PBEsol on r2SCAN+rVV10 geometries gives a free-standing rutile (P42/mnm) TiO2(101) slab with 6 cation layers (2×1 supercell, 2 HF adsorbed on each surface per 50 Å² cell) (remark: not checked against measurements; these methods wrongly put other TiO2 phases below rutile) an E − E(bulk P42/mnm rutile + free HF) at 0 K of -8.6 meV per cation.